DFT results

wurtzite aluminium nitride (space group P6$_3$mc, No. 186), vacancy–Hf complex ($\mathrm{V_{Al}}$–$\mathrm{Hf_{Al}}$), charge +1, spin 3/2, about Cs symmetry, nucleus: Al with 4 N at 1.87 to 1.88 Å, 1.88 Å from the atom with the most spin, mean of 2 alike
functional: r²SCAN on HSE06 geometries
remark: the ground state is unsure
quadrupole coupling eQVzz/h of ²⁷Al: 2.77 MHz
net spin on the atom (in its Voronoi cell): -0.002 electrons